NaBiO2 (R-3m) was studied in PBE, where its calculated min. direct gap equals 1.560 eV. cubic BiAlO3 was studied in HSE06@PBE, where its calculated min. direct gap equals 3.041 eV. Within PW91, Na4BaS2Cl2 (P4/mmm) is found to have a calculated min. direct gap of 2.528 eV. Within GW (G0W0 from PBE), wurtzite AlN (P63mc) (+1.12% shear strain between [1-100] and [0001]) is found to have a calculated min. direct gap of 5.644 eV. Measurements on unstrained AlN (adamantine, P63mc) find a band gap of 6.2 eV (300 K). Within GLLB-SC, rutile (titania) (+2.4% (100) biaxial strain) is found to have a calculated min. direct gap of 3.885 eV. Experimentally, unstrained TiO2 (rutile, P42/mnm) has a smallest direct gap of 3.2 eV. Within LDA, Ge2As2Te5 (P-3m1) (+3% uniaxial strain along [11-20], other dimensions held) (remark: doubtful: the gap is so narrow that the bands may be crossed or inverted) is found to have a calculated min. direct gap of 0.210 eV. Within PBEsol, ZnPbO2 (P4mm) is found to have a calculated min. direct gap of 1.797 eV. SrSnO2 (R3m) was studied in PBE0@PBE, where its calculated min. direct gap equals 3.954 eV.